When a hexagonal MoN(10$\bar{1}$0)/cubic MgAl$_{2}$O$_{4}$(100) junction is calculated with r2SCAN+rVV10, the smallest cross-interface atomic separation is 1.85 Å.
We ran r2SCAN+rVV10 with HSE06 band edges on wurtz-kesterite Ag$_{2}$ZnSiS$_{4}$(010) with an orthorhombic CoB(001) overlayer (remark: this method failed a lab check: a barrier's change between two metals on one substrate) and found that its Schottky barrier height for electrons is 1.64 eV and its Schottky barrier height for holes is 1.34 eV.
We ran r2SCAN+rVV10 on a tetragonal HfO$_{2}$(100) (distorted by relaxation)/cubic TiN(100) junction (remark: this method missed its lab check) and found that its optical dielectric constant of the film along the surface normal is 4.88.
We ran r2SCAN+rVV10 on a monoclinic Nb$_{6}$C$_{5}$(110)/orthorhombic Ba$_{2}$ZnBi$_{2}$(011) junction and found that its smallest cross-interface atomic separation is 2.01 Å and its interface dipole Δ is 0.01 eV.
When the Nb$_{3}$Au/Ge(110) interface is calculated with r2SCAN, the interface energy per unit area is 0.46 J m-2.
We ran r2SCAN+rVV10 on a hexagonal NbN(10$\bar{1}$0)/monoclinic Pt$_{6}$Si$_{5}$(001) junction and found that its work of separation per unit area is 2.24 J m-2, its smallest cross-interface atomic separation is 1.79 Å and its ΔΦ (NbN relative to Pt$_{6}$Si$_{5}$) is 0.23 eV.
When a cubic PdCu$_{3}$(100)/hexagonal CdSe(11$\bar{2}$0) junction is calculated with r2SCAN+rVV10, the smallest cross-interface atomic separation is 2.43 Å and the interface dipole Δ is 0.37 eV.
We ran r2SCAN on the Mo$_{5}$Si$_{3}$/Ge(111) interface and found that its interface energy per unit area is 1.34 J m-2.
When a tetragonal BaSrTi$_{2}$O$_{6}$(110) [perovskite (100)]/rhombohedral TlBiS$_{2}$(01$\bar{1}$2) junction is calculated with r2SCAN+rVV10, the work of separation per unit area is 0.87 J m-2, the smallest cross-interface atomic separation is 2.47 Å and the interface dipole Δ is -0.51 eV.
When a β-Mo$_{2}$N(001)/cubic ZrIr$_{3}$(100) junction is calculated with r2SCAN+rVV10, the work of separation per unit area is 4.57 J m-2, the smallest cross-interface atomic separation is 2.14 Å and the ΔΦ (Mo$_{2}$N relative to ZrIr$_{3}$) is -1.52 eV.
When a tetragonal Cs$_{2}$HgO$_{2}$(110)/orthorhombic Bi$_{2}$GeO$_{5}$(100) junction is calculated with r2SCAN+rVV10, the work of separation per unit area is 0.85 J m-2, the smallest cross-interface atomic separation is 2.19 Å and the interface dipole Δ is -2.28 eV.
When a cubic Co$_{2}$MnSi(111)/rhombohedral SmSI(0001) junction is calculated with r2SCAN+rVV10, the smallest cross-interface atomic separation is 3.36 Å.